{"formula": "Cu3Pd2O5", "sg": "P4_2/m, no. 84", "xc": "a study of an altermagnet's splitting in HSE06 (with r²SCAN's k-mesh correction)", "average altermagnetic splitting ⟨ΔE⟩ from HSE06 [eV]": 0.054}
{"formula": "orthorhombic CuGeO3", "sg": "Pmma, no. 51", "xc": "a test of r²SCAN's magnetic order (no splitting calculated)", "average altermagnetic splitting ⟨ΔE⟩ from HSE06 [eV]": 0.000}
{"formula": "Ag2Co2SnSe5", "sg": "C2, no. 5", "xc": "a study of an altermagnet's splitting in HSE06 (with r²SCAN's k-mesh correction)", "average altermagnetic splitting ⟨ΔE⟩ from HSE06 [eV]": 0.069}
{"formula": "Rb2Cu3AlF12", "sg": "C2, no. 5", "xc": "a study of an altermagnet's splitting in HSE06 (with r²SCAN's k-mesh correction)", "remark": "from a coarse k-mesh", "average altermagnetic splitting ⟨ΔE⟩ from HSE06 [eV]": 0.102}
{"formula": "ZnBeCr4S8", "sg": "F-43m, no. 216", "xc": "a test of r²SCAN's magnetic order (no splitting calculated)", "average altermagnetic splitting ⟨ΔE⟩ from HSE06 [eV]": 0.000}
{"formula": "Cs2AgCuF6", "sg": "P4_2/mnm, no. 136", "xc": "a study of an altermagnet's splitting in HSE06 (with r²SCAN's k-mesh correction)", "remark": "from a coarse k-mesh", "average altermagnetic splitting ⟨ΔE⟩ from HSE06 [eV]": 0.061}
{"formula": "Na3Mn2Cl8", "sg": "C2/c, no. 15", "xc": "a test of r²SCAN+U's magnetic order (no splitting calculated)", "average altermagnetic splitting ⟨ΔE⟩ from HSE06 [eV]": 0.000}
{"formula": "VClF2", "sg": "P4_2/mnm, no. 136", "xc": "a test of r²SCAN's magnetic order (no splitting calculated)", "average altermagnetic splitting ⟨ΔE⟩ from HSE06 [eV]": 0.000}
{"formula": "Ba2NiH5", "sg": "I4mm, no. 107", "xc": "a test of r²SCAN's magnetic order (no splitting calculated)", "average altermagnetic splitting ⟨ΔE⟩ from HSE06 [eV]": 0.000}
{"formula": "Mn2RhCl6", "sg": "Pnnm, no. 58", "xc": "a study of an altermagnet's splitting in HSE06 (with r²SCAN+rVV10's k-mesh correction)", "average altermagnetic splitting ⟨ΔE⟩ from HSE06 [eV]": 0.097}
{"formula": "CoFeVO5", "sg": "C2/m, no. 12", "xc": "a test of r²SCAN+U's magnetic order (no splitting calculated)", "average altermagnetic splitting ⟨ΔE⟩ from HSE06 [eV]": 0.000}
{"formula": "Fe2GeO5", "sg": "I41/amd", "xc": "a study of an altermagnet's splitting in HSE06 (with r²SCAN's k-mesh correction)", "remark": "from a coarse k-mesh", "average altermagnetic splitting ⟨ΔE⟩ from HSE06 [eV]": 0.098}